Computed values

Calculations on I elimination from adsorbed SiH2I2 to adsorbed SiH2I on Si-terminated IrSi(011) (lattice axes b < a < c) carrying 5.1 F/nm² (in-plane cell area 1.57 nm²) with rev-vdW-DF2 (remark: this method missed its lab check on clean surfaces' barriers; a bond is so stretched that an adsorbate may be little more than its pieces; an adsorbed state may be short-lived) yield a reverse activation barrier from the separately adsorbed products of 2.50 eV.